compound & space group & functional & remark & bulk ballistic conductance per unit area along [100] at room temperature [×10¹⁵ S/m²] \\
\hline
Rh & Fm$\bar{3}$m, #225 & RPBE on rescaled r2SCAN geometries & not checked against measurements & 2.33 \\